First-principles data

Sn₃O₄ [Pbam, No. 55], at 300 kelvin
functional: r²SCAN
phonon thermal conductivity (κph): 6.3 W/(m K)
isotopically pure κph: 6.4 W/(m K)
lattice thermal conductivity at a grain size of 100 nm: 4.4 W/(m K)
lattice thermal diffusivity αL: 3.1 mm²/s
heat capacity at constant volume (Cv): 2.06 MJ/(m³ K)
heat-capacity-weighted anharmonic phonon linewidth as a percentage of frequency: 2.2